First-principles data

At the B3LYP level, GaSc₂YN₄ (Pm) shows a calculated largest gap near E_F of 3.319 eV and a calculated occupied-unoccupied gap of 3.319 eV.
According to rev-vdW-DF2, V₂SeS₃H₂ (Pm) has a ΔE_f of -0.70 eV per atom.